GaN(0001), with OH on three in four of the top Ga atoms and H2O on the rest, reaction O-H* + MoO2Cl2 → O-MoO2Cl* + HCl (first ligand exchange), periodic surface cell, 1.05 nm²
functional: r2SCAN+rVV10
remark: not checked against measurements; other bonds change too; the polar slab has an unscreened field
E_ads before reaction (negative = bound): -1.36 eV
energy change on going from the separated reactants to the separated products: -0.20 eV
reaction energy ΔE, separated reactants → adsorbed products (before desorption): -0.61 eV
energy cost of desorbing the gaseous product from the surface: 0.41 eV

OH-terminated m-HfO2(-111) (terminal OH: 2.3 nm⁻², bridging OH: 2.3 nm⁻²), surface O atom (bonded to Hf, and to Hf of the adsorbate; 0.3 Å above the adsorbate-free surface's top heavy atom) beside the adsorbed product of the step O-H* + O-Hf(C5H5)(NMe2)2* → (O)2Hf(C5H5)(NMe2)* + HNMe2 (earlier: HfCp(NMe2)3 binds at O-H and loses NMe2 as HNMe2), adsorbate coverage of 0.76 per nm²
functional: r2SCAN on r2SCAN+rVV10 geometries
remark: the product may have lower forms
O Bader charge (ground state): -1.21 e
final-state Bader charge of O, including the core-hole charge: -0.73 e

hydroxylated α-Al2O3(0001) slab bearing 15.3 bridging OH per square nanometer of surface, band of the Hf-O stretch of O bonded to C and Hf (one mode per cell) at the reacting site after the step O-H* + Hf(MeCp)2Me(OMe) → O-Hf(MeCp)2(OMe)* + CH4, supercell cross-section 1.4 nm²
functional: r2SCAN+rVV10
remark: the product may have lower forms; less sure, as it couples to atoms that were held
share of the assigned vibration in the band: 48 %

the gas-phase reaction TaHI4 → TaI3 + HI
functional: ωB97M(2)//ωB97M-V
remark: not checked against measurements; the saddle lies below the separated products; the products need a change of spin
ΔH‡_298K for a single step: 236.9 kJ/mol

H2 adsorbed on bare θ-TaN(0001), ending in Ta, coverage 1.12 per nm², reacted: split into 2 × H (on Ta), 1 H-H bond opened
functional: rev-vdW-DF2
remark: the surface is metastable, as it has a lower form
d_min(H_ads-Ta_surf): 2.00 Å

the transition state of the gas-phase reaction Hf(CH3)2Cp2 + HOSiH2OSiH2OH → Hf(OSiH2OSiH2OH)(CH3)2Cp + CpH, singlet path; second reactant: a molecular model of a pair of neighbouring silanols; surface modeled: silica
functional: ωB97X-D3(BJ)
remark: another of the model's groups binds in the highest saddle, which may lie too low
interatomic distance R(H-C) of the incipient bond: 1.48 Å
Mayer bond order between the bond-forming H and C atoms: 0.46

amorphous TiO2 with 4.1 OH/nm², reaction [C6H6N]* + MoO2Cl2 → Cl* + [C6H6N]MoO2Cl at a full inhibitor layer of aniline (bound by aniline + OH* → C6H6N* + H2O; 2.7 per nm²), less one molecule per cell,, simulation cell cross-section 1.46 nm²
functional: r2SCAN+rVV10
remark: not checked against measurements; a higher saddle may lie on the way; an unconfirmed saddle; one patch of a glass that a learned potential made
transition-state level, with the zero of energy at the separated reactants: -0.82 eV
activation barrier from the adsorbed state: 0.63 eV

substitutional nitrogen impurity (N_O) in amorphous In-Ga-Zn-O of composition In:Ga:Zn = 1:4:1, where the host O had bonds of 1.82 Å to Ga, 1.96 Å to Zn and 2.08 Å to In
functional: DFT-HSE06
remark: a learned potential made the glass; not checked against measurements, and a related check on crystals missed; one site in one model
energy change on filling the oxygen vacancy from ½N2 (charge 0 before and -1 after, Fermi level at the conduction band edge, negative if favourable): 0.69 eV
energy change on filling the oxygen vacancy from ½N2 (charge +2 before and -1 after, Fermi level at the conduction band edge, negative if favourable): -1.01 eV

amorphous In2O3, nearest metal to an H on metal at an O vacancy holding one H (charge +1)
functional: HSE06 on r2SCAN geometries
remark: such values missed their lab check, which had only other elements; a learned potential made the glass; some sites include a lasting rearrangement of the glass
¹¹⁵In C_Q magnitude (mean of 12 In sites): 199 MHz
smallest ¹¹⁵In NMR quadrupolar coupling magnitude C_Q among 12 sites where the atom in question is indium: 68 MHz
maximum magnitude of the ¹¹⁵In quadrupolar coupling constant C_Q over 12 In sites: 332 MHz
1σ dispersion in the magnitude of C_Q (e²qQ/h) for ¹¹⁵In over 12 indium sites: 79 MHz
size of the quadrupole coupling C_Q of ¹¹⁵In (mean over the 5 sites where it's bonded to 4 O and 1 H): 194 MHz
size of the quadrupole coupling C_Q of ¹¹⁵In (mean over the 7 sites where it's bonded to 5 O and 1 H): 202 MHz

reaction Al(C2H5)3I* + Cu* → Al(C2H5)2I* + Cu(C2H5)* on Al-terminated θ-CuAl2(001)
functional: harmonic transition-state theory on r2SCAN+rVV10//rev-vdW-DF2
remark: the same calculation in rev-vdW-DF2 missed its lab check on barriers; the surface itself rearranges; the saddle is only one stage's, and another may be higher; DFT didn't follow the whole path; further bonds break past the saddle
log10 k_fwd (s⁻¹ per site, unit coverages) at 200 °C: 3.2
log10 k_fwd (s⁻¹ per site, unit coverages) at 300 °C: 4.8
log10 k_fwd (s⁻¹ per site, unit coverages) at 400 °C: 6.0

amorphous Si3N4 with NH2 and NH surface densities of 4.3 and 4.3 nm⁻², respectively, surface Si atom (bonded to 3 N, and to O of the adsorbate; 2.2 Å below the adsorbate-free surface's top heavy atom) beside reacted MeCHO (inserted into a surface Si-N bond), adsorbate coverage of 0.86 per nm²
functional: r2SCAN ΔSCF on r2SCAN+rVV10 geometries
remark: its lab check passed, but had no case like this; one small patch, and a learned potential made the glass; the surface is metastable, as it has a lower form; other products may be lower
Si 2p3/2 core ionization energy (relative to the vacuum level of the surface with no adsorbate, calibrated using one experimental peak): 105.23 eV
silicon 2p3/2 core-electron binding energy shift (ΔCEBE) from the same level in the substrate: 0.00 eV
initial-state component of the Si 2p3/2 binding energy shift with respect to the substrate line: -0.18 eV
final-state (screening) contribution to the Si 2p3/2 binding energy shift from the substrate line: 0.18 eV

clean (0001) surface of ruthenium, reaction RuCp2 → C10H9Ru* + H* (by C-H scission; RuCp2 = bis(cyclopentadienyl)ruthenium) at a full inhibitor layer of acetylacetone (enol) (bound by Hacac → C5H7O2* + ½ H2; 2.5 per nm²), less one molecule per cell,, simulation cell cross-section 1.57 nm²
functional: r2SCAN+rVV10
Bader partial charge on the reacting Ru atom in the transition-state structure: 0.10 e
Bader partial charge on the reacting C atom in the transition-state structure: -0.24 e
Bader partial charge on the reacting H atom in the transition-state structure: 0.00 e

Si(111):H with one H per top Si, etch step (*Si)3SiF + HF(g) + HF(g) → (*Si)2SiF2 + *SiH + HF(g) (HF breaking the Si-Si back bond, with a second HF as the proton's relay), 1.15 nm^2 surface supercell
functional: ωB97M-V//r2SCAN+rVV10
remark: r2SCAN+rVV10 missed its lab check on barriers
activation energy from the adsorbed state: 2.12 eV
relative energy of the transition state, with the separated reactants as zero: 1.44 eV
reverse barrier from the adsorbed products: 2.33 eV

P42/nmc tetragonal HfO2 containing 6.25% cerium on the metal sites, ε_xx = ε_yy = 0% referred to the polar phase's (111) plane, this phase's own lowest-energy orientation, one SQS realization, Hf30Ce2O64
functional: r2SCAN+rVV10
remark: this method missed its lab check; functionals disagree widely
average clamped static dielectric constant: 77.7
static permittivity normal to the film at fixed strain, with its fourfold axis at about 55° to the film's normal: 88.4
smallest principal component of the clamped static dielectric tensor: 18.3
ε_2^S (static, ε_1^S ≤ ε_2^S ≤ ε_3^S, principal values): 88.6
highest principal static relative permittivity at constant strain: 126.1

Si32C16O48H32 supercell representing OSG (SiCOH) with one CH2 bridge per three oxygen bridges, reaction Si-C + HCl → Si-Cl + H-C of one molecule with one Si-C bond, a single 1.87 Å bond, picked for its low TS energy, between the attacked Si (bound to 2 O, 2 C) and the leaving C (bound to 2 H, 2 Si, angles to the bond 109°, 110°, 111°)
functional: rev-vdW-DF2 on r2SCAN+rVV10 geometries
remark: not checked against measurements; the glass is a bond-switching model
initial-state energy (molecule next to the bond) referenced to the free gas and the bare glass: -0.49 eV

low-density amorphous structure of InGaZnO4 at 4.75 grams per cubic centimetre, O atom (neighbours Zn at 1.92 Å (which has 4 O), In at 2.01 Å (5 O), In at 2.19 Å (2 O); 3.15 Å from the defect) at an O vacancy holding one H (charge -1; as H on metal; the missing O was bonded to 2 In and 1 Ga; nearest metals Ga at 1.9 Å, In at 2.0 Å, In at 3.1 Å, Zn at 3.1 Å and In at 3.8 Å)
functional: LAK on r2SCAN geometries
remark: such values missed their lab check; a learned potential made the glass; it may ionize in a larger cell; metals trap two of the electrons, and in HSE06 such forms are almost never as stable as charge +1
oxygen-17 quadrupolar coupling C_Q: 4.13 MHz
asymmetry parameter of the nuclear quadrupole interaction: 0.62

alpha-quartz SiO2 (P3_221), gold at an interstitial site (Au_i), net spin moment: 0 μB for charge +1, 1 μB for charge 0
functional: DD-r2SCAN
remark: one charge is never the lowest (negative U); such values missed their lab check
PL band width W(0 K) for electron capture by the +1 state: 0.60 eV
emission FWHM at 0 K for hole capture in charge state 0: 0.55 eV

diffusion of the Mo self-interstitial along the coincidence interface of tetragonal MoSi2(110) with N-terminated WC-type TaN(0001), near-coincidence 4:9 cell, rotated through 0.1°, TaN layer under 2.8% and 2.5% in-plane strain
functional: DFT-PBEsol
remark: the same calculation in r2SCAN missed its lab check; an idealized interface; not relaxed in its magnetic state
energy change on moving the defect from bulk MoSi2 to the boundary (negative if energetically favourable): -8.77 eV

Al(CH3)2Cl* → Al(CH3)2* + Cl* on the Al-terminated Al3Ti(110) surface
functional: harmonic transition-state theory on r2SCAN+rVV10//rev-vdW-DF2
remark: the same calculation in rev-vdW-DF2 missed its lab check on barriers; only an estimate, as no saddle converged
log10 of the reverse rate constant in s⁻¹ at 300 °C, per site at unit coverages: 12.0
log10 of the reactive uptake coefficient per gas-surface collision at T = 300 °C: 0.0

TaCl5–graphene adsorption complex (freestanding sheet), intact molecule, surface coverage 0.77 nm^-2
functional: r2SCAN+rVV10
E_def,surf: 0.00 eV
E(adsorbate in adsorbed geometry) − E(relaxed free adsorbate): 0.10 eV
interaction energy (E_int) of the distorted fragments, adsorbate and surface: -0.58 eV
nonlocal correlation contribution to the adsorption energy (dispersion): -0.38 eV
ΔZPVE upon adsorption: 0.01 eV
ω_max of the adsorbate (harmonic): 427 cm^-1

ScZn2 (P6_3/mmc), r2SCAN-optimized geometry
functional: LAK + Boltzmann transport with a constant mean free path
remark: the same calculation in r2SCAN missed its lab check
ordinary low-field Hall coefficient R_H for B ∥ a at 295 K (negative for electrons): -0.884 ×10⁻¹⁰ m³/C
R_H (ordinary, B → 0, B ∥ c, T = 295 K, negative if electron-like): -2.21 ×10⁻¹⁰ m³/C
orientationally averaged weak-field ordinary Hall coefficient at 295 K: -1.33 ×10⁻¹⁰ m³/C

Ir(CF3C(O)CC(CF3)O)(CO)2 surface species on the (211) facet of Ir
functional: rev-vdW-DF2
remark: this method missed its lab check; some starts fell apart, so it may be short-lived
formation energy (reference states: Ir(s), CH4(g), H2O(g), HF(g), H2(g)): 10.60 eV

adsorbed manganese cluster of 4 atoms on single-layer MoS2, adsorbed without reacting with the surface
functional: r2SCAN+rVV10 in VASP
remark: this method missed its lab check; rests on an intact structure that is metastable against reacting with the surface; its magnetic state differs between methods
energy of the heaped or upright form less the flat-lying form: -0.21 eV

Cu (Fm-3m), C migration by the interstitial mechanism, under 1 bar each of CH4 and H2, as if the solution stayed dilute and no compound formed
functional: r2SCAN+rVV10 + harmonic transition-state theory on rescaled r2SCAN geometries and vibrations
remark: the same calculation in r2SCAN missed its lab check on diffusivities
base-10 logarithm of the permeability in atoms per meter per second at 100 °C: -34.5
base-10 logarithm of the permeability in atoms per meter per second at 400 °C: -6.4
base-10 logarithm of the permeability in atoms per meter per second at 800 °C: 6.9